{"formula": "Cu5Ca", "sg": "No. 191", "xc": "PET-OMAD-S (machine-learned potential)", "shear modulus (Hill average) [GPa]": 44.40, "Young's modulus (Hill average) [GPa]": 115.8, "elastic constant C11 [GPa]": 144.1, "elastic constant C12 [GPa]": 65.43, "elastic constant C13 [GPa]": 71.58, "elastic constant C33 [GPa]": 187.2}